Simulation summary

Compound	Symmetry	Functional	Remark	Result
Al2Se2S	I41md	r2SCAN+rVV10	-	volume 26.8 Å³ per atom
In$_{3}$LaBa$_{2}$	Cmmm, No. 65	r²SCAN	-	interband ε2 (3 eV) 6.6; interband ε2 (5 eV) 4.6
P$_{15}$H	P-1, No. 2	r2SCAN+rVV10	-	volume 20.6 Å³ per atom
PtPd$_{3}$Sc	C2/m, No. 12	r²SCAN	-	plasma frequency 3.62 eV; rms Fermi velocity 3.83 ×10⁵ m/s; resistivity times mean free path 16.9 ×10⁻¹⁶ Ω m²; lowest plasma frequency 3.15 eV; highest plasma frequency 3.87 eV; resistivity times mean free path along best axis 14.9 ×10⁻¹⁶ Ω m²
Ga$_{2}$CuRh$_{3}$	P-3m1, No. 164	r²SCAN	metallic, and in good metals electrons carry most of the heat	bulk over shear modulus 2.46; longitudinal sound speed 5.55 km/s; transverse sound speed 2.85 km/s; mean sound speed 3.19 km/s; Debye temperature 402 K; minimum lattice thermal conductivity 1.1 W/(m K)
Mg6In5Bi	Immm	r²SCAN	-	colour CIELAB (L*) 91; colour CIELAB (a*) 0.00; colour CIELAB (b*) -1; colour CIELAB (C*) 1
Ag$_{4}$Sc$_{5}$La	P4/mmm, No. 123	r²SCAN	-	field gradient Vzz (La) -15.1 ×10²¹ V/m²; field gradient's asymmetry (La) 0.00; quadrupole coupling size (La) 75.3 MHz; highest NQR line (La) 16.1 MHz
Os$_{2}$Mg$_{4}$LiH$_{13}$	P6$_{3}$/mmc, No. 194	r²SCAN	-	mean Bader basin volume (Li) 3.8 Å³; mean Bader basin volume (Mg) 5.7 Å³; mean Bader basin volume (Os) 20.4 Å³; mean Bader basin volume (H) 8.3 Å³
TiHoSi	P4/nmm, No. 129	r²SCAN	-	resistivity times mean free path along worst axis 59.2 ×10⁻¹⁶ Ω m²; spin polarisation of current -8 %
Au$_{3}$Sr$_{2}$P	Pmm2, No. 25	r²SCAN	-	states at the Fermi level per eV per atom of its element (Sr 4d) 0.31; states at the Fermi level per eV per atom of its element (Au 5d) 0.049; states at the Fermi level per eV per atom of its element (P 3p) 0.23
La6Bi3SbSe2	C2/m	r2SCAN+rVV10	-	calculated band gap with spin-orbit coupling 0.00 eV
Ta$_{2}$AmRa$_{3}$O$_{9}$	P-3m1, No. 164	r²SCAN	-	site moments (Am) 5.84 μB; site moments (Ta) 0.07 μB